DFT results

formula	symmetry	functional	remark	longitudinal sound speed in the polycrystalline material [km s⁻¹]	speed of sound (shear waves, polycrystal) [km s⁻¹]	Debye temperature from elastic constants [K]
La6NOSn2	Fm-3m	PBEsol	-	4.313	2.437	275.2
Ba2GaO6Sb	Fm-3m	PET-OMAD-S (machine-learned potential)	-	6.063	3.504	491.6
InIrMgZr	F-43m	PET-OMAD-S (machine-learned potential)	-	4.388	2.048	263.4
MgLu2Ag	Fm-3m	PET-OMat-S (machine-learned potential)	-	3.358	1.871	215.1
Au3TaTe4	P-43m	PET-OMat-S (machine-learned potential)	-	2.136	1.223	126.9
HfMgPt2	Fm-3m	PET-OMAD-S (machine-learned potential)	-	3.778	1.592	209.5
NaPd2	Fd-3m	PET-MAD-S 1.6 (machine-learned potential)	-	4.381	2.327	297.2
AsGa2In4P3Sb2	P1	PBEsol	-	4.342	2.399	266.4
InAlBP3	Pmn21	PBEsol	-	6.610	3.771	472.5
Nb3V3Al2	I4mm	PBEsol	-	5.922	2.768	373.4
Ir7Sn	Fm-3m	PET-MAD-S 1.6 (machine-learned potential)	-	4.882	2.771	374.1
V6PtCd	Pm-3	MACE-MPA-0 (machine-learned potential)	-	5.042	2.408	330.0
ordered SrSe1.5S1.5	P1	PBEsol	-	3.535	1.748	198.6
Hf3InN4	Pm-3m	PBEsol	-	5.642	3.079	448.4
ZrV2GaN	Cmcm	PBEsol	-	6.153	3.271	460.8
CaFe4Ge4Sr	Cmmm	PBEsol	-	5.057	2.783	362.8
Sc8Se7S5	C2	r²SCAN	-	5.228	3.123	361.9
A15 Nb3Os	-	PET-OMAD-S (machine-learned potential)	-	5.342	2.814	366.1
HfTiMoCu	F-43m	PET-OMat-S (machine-learned potential)	-	4.732	2.405	315.8
CuMgZnAlTe4	I-4	PBEsol	-	3.889	1.991	217.1
half-Heusler AsHfIr	-	PET-OMat-S (machine-learned potential)	-	4.399	2.100	262.4
AgLiPdY3	I4/mmm	PBEsol	-	4.174	2.222	262.0
Mg4SiGeO8	F-43m	PBEsol	-	9.007	5.249	811.6
Sn4Pb2SiC	I-4	PBEsol	-	3.496	1.856	203.1
La6P4SeTe	C2/m	PBEsol	doubtful: it relaxed to a cell whose proportions differ from the given one's by over 8%	4.787	2.722	297.7
IrRuSi4Ti4	C2/m	PBEsol	-	6.816	3.776	513.5
TiNbSi4	P-1	PBEsol	-	7.666	4.522	614.2
Zn2Ge	Fm-3m	PET-MAD-S 1.6 (machine-learned potential)	-	4.008	1.967	252.0
TaMo2N3	R32	PBEsol	-	7.515	4.218	645.4
AgCu3V6	Amm2	PBEsol	-	5.889	2.895	412.9
S2Se4TeZn7	Cm	PBEsol	-	4.504	2.389	283.1
AlCuLiSc	F-43m	HSE06	-	6.635	4.159	549.9